DFT results

r2SCAN+rVV10 gives Sb3AsS6 (Cmc21) a 3p orbital population per S atom (occupied states) of 4.6 and an occupied S 3p band centre relative to the VBM of -2.45 eV. DFT-r2SCAN gives V2AlSb3 (P-4m2) a 3d orbital population per V atom (occupied states) of 4.1, an occupied V 3d band center relative to the Fermi level of -1.60 eV, a 3p orbital population per Al atom (occupied states) of 2.2, a 5s orbital population per Sb atom (occupied states) of 1.6, an occupied Sb 5s band center relative to the Fermi level of -9.85 eV and a 5p orbital population per Sb atom (occupied states) of 3.4. r2SCAN+rVV10 gives ruthenium monosulfide (RuS) (P4/nmm) a 4d orbital population per Ru atom (occupied states) of 7.2, an occupied Ru 4d band center relative to the Fermi level of -2.95 eV, a 3p orbital population per S atom (occupied states) of 4.1 and an occupied S 3p band center relative to the Fermi level of -5.47 eV. DFT-r2SCAN predicts that Zr5Si3 (I4/mcm) has a 4d orbital population per Zr atom (occupied states) of 3.1, an occupied Zr 4d band center relative to the Fermi level of -1.75 eV, a 3p orbital population per Si atom (occupied states) of 3.0 and an occupied Si 3p band center relative to the Fermi level of -2.77 eV. DFT-r2SCAN gives Cs3BSe3O12 (P21/c) a 2p orbital population per O atom (occupied states) of 4.9 and an occupied O 2p band centre relative to the VBM of -2.34 eV. r2SCAN+rVV10 gives C4H10N4Na2O7 (P-1) a 2p orbital population per C atom (occupied states) of 2.7, an occupied C 2p band centre relative to the VBM of -5.54 eV, a 2p orbital population per O atom (occupied states) of 4.7, an occupied O 2p band centre relative to the VBM of -3.69 eV, a 2p orbital population per N atom (occupied states) of 2.6 and an occupied N 2p band centre relative to the VBM of -5.57 eV. DFT-r2SCAN gives Zr2FePdSb2 (I-42d) a 5s orbital population per Sb atom (occupied states) of 1.5, an occupied Sb 5s band centre relative to the VBM of -10.13 eV, a 5p orbital population per Sb atom (occupied states) of 3.7 and an occupied Sb 5p band centre relative to the VBM of -3.47 eV. r2SCAN+rVV10 gives K2Zr7Cl18 (P-1) a 3p orbital population per K atom (occupied states) of 6.0, an occupied K 3p band centre relative to the VBM of -14.69 eV, a 4d orbital population per Zr atom (occupied states) of 2.8, a 3p orbital population per Cl atom (occupied states) of 5.4 and an occupied Cl 3p band centre relative to the VBM of -4.67 eV. DFT-r2SCAN gives Y5ON4 (Immm) a 4d orbital population per Y atom (occupied states) of 1.5, an occupied Y 4d band center relative to the Fermi level of -3.76 eV, a 2p orbital population per O atom (occupied states) of 4.9, an occupied O 2p band center relative to the Fermi level of -5.95 eV, a 2p orbital population per N atom (occupied states) of 4.2 and an occupied N 2p band center relative to the Fermi level of -3.58 eV. DFT-r2SCAN predicts that Ce2N2Se (P-3m1) has a 4p orbital population per Se atom (occupied states) of 4.5 and an occupied Se 4p band centre relative to the VBM of -1.73 eV. DFT-r2SCAN predicts that CsZn4P3 (P4/mmm) has a 5p orbital population per Cs atom (occupied states) of 6.0, an occupied Cs 5p band centre relative to the VBM of -9.17 eV, a 3d orbital population per Zn atom (occupied states) of 10, an occupied Zn 3d band centre relative to the VBM of -7.40 eV, a 3p orbital population per P atom (occupied states) of 4.7 and an occupied P 3p band centre relative to the VBM of -2.80 eV. r2SCAN+rVV10 predicts that YInSeS (P-6m2) has a 4d orbital population per Y atom (occupied states) of 1.8, a 5s orbital population per In atom (occupied states) of 1.8, an occupied In 5s band centre relative to the VBM of -3.55 eV, a 5p orbital population per In atom (occupied states) of 1.0, a 4p orbital population per Se atom (occupied states) of 4.6 and an occupied Se 4p band centre relative to the VBM of -2.92 eV. DFT-r2SCAN predicts that Nb6IrPt (Pm-3) has a 4d orbital population per Nb atom (occupied states) of 4.2, an occupied Nb 4d band center relative to the Fermi level of -2.43 eV, a 5d orbital population per Ir atom (occupied states) of 7.7, an occupied Ir 5d band center relative to the Fermi level of -3.61 eV, a 5d orbital population per Pt atom (occupied states) of 8.7 and an occupied Pt 5d band center relative to the Fermi level of -4.46 eV. DFT-r2SCAN gives CuGeAs2 (I-42d) a 3d orbital population per Cu atom (occupied states) of 9.6, an occupied Cu 3d band center relative to the Fermi level of -3.01 eV, a 4s orbital population per Ge atom (occupied states) of 1.4, an occupied Ge 4s band center relative to the Fermi level of -9.21 eV, a 4p orbital population per Ge atom (occupied states) of 2.4 and a 4s orbital population per As atom (occupied states) of 1.7. DFT-r2SCAN gives CoRhZnSn (F-43m) a 3d orbital population per Co atom (occupied states) of 8.0, an occupied Co 3d band center relative to the Fermi level of -1.87 eV, a 4d orbital population per Rh atom (occupied states) of 8.7, an occupied Rh 4d band center relative to the Fermi level of -2.70 eV, a 3d orbital population per Zn atom (occupied states) of 10 and an occupied Zn 3d band center relative to the Fermi level of -7.48 eV. r2SCAN+U predicts that VAs2O7 (P21) has a 2p orbital population per O atom (occupied states) of 4.9 and an occupied O 2p band centre relative to the VBM of -3.41 eV. DFT-r2SCAN predicts that La2MgNi3Sb4 (P-4m2) has a 5d orbital population per La atom (occupied states) of 2.3, an occupied La 5d band center relative to the Fermi level of -2.98 eV, a 4f orbital population per La atom (occupied states) of 0.2, an occupied La 4f band center relative to the Fermi level of -1.72 eV, a 3d orbital population per Ni atom (occupied states) of 9.0 and an occupied Ni 3d band center relative to the Fermi level of -1.93 eV. r2SCAN+U+rVV10 predicts that RbBaCrCl6 (P-31c) has a 3p orbital population per Cl atom (occupied states) of 5.6 and an occupied Cl 3p band centre relative to the VBM of -1.36 eV. DFT-r2SCAN predicts that Sc5Pt2Ga5 (C2/m) has a 3d orbital population per Sc atom (occupied states) of 1.8, an occupied Sc 3d band center relative to the Fermi level of -1.82 eV, a 5d orbital population per Pt atom (occupied states) of 8.9, an occupied Pt 5d band center relative to the Fermi level of -3.87 eV, a 4s orbital population per Ga atom (occupied states) of 1.2 and an occupied Ga 4s band center relative to the Fermi level of -6.56 eV. r2SCAN+rVV10 predicts that tin(IV) selenide (SnSe2) (Fd-3m) has a 5s orbital population per Sn atom (occupied states) of 1.3, an occupied Sn 5s band centre relative to the VBM of -7.42 eV, a 5p orbital population per Sn atom (occupied states) of 2.1, a 4p orbital population per Se atom (occupied states) of 4.4 and an occupied Se 4p band centre relative to the VBM of -1.97 eV. DFT-r2SCAN predicts that HfTaCo2H6 (Amm2) has a 1s orbital population per H atom (occupied states) of 1.1 and an occupied H 1s band center relative to the Fermi level of -7.55 eV. DFT-r2SCAN gives Ca3YMg4 (P4/mmm) a 4d orbital population per Y atom (occupied states) of 2.6 and an occupied Y 4d band center relative to the Fermi level of -1.06 eV. DFT-r2SCAN gives YbMnIrGe2 (I-4m2) a 5d orbital population per Ir atom (occupied states) of 8.1, an occupied Ir 5d band center relative to the Fermi level of -3.08 eV, a 4s orbital population per Ge atom (occupied states) of 1.3, an occupied Ge 4s band center relative to the Fermi level of -9.56 eV, a 4p orbital population per Ge atom (occupied states) of 3.0 and an occupied Ge 4p band center relative to the Fermi level of -3.69 eV. DFT-r2SCAN gives HfCuSiP (P4/nmm) a 3p orbital population per P atom (occupied states) of 4.0 and an occupied P 3p band center relative to the Fermi level of -4.68 eV.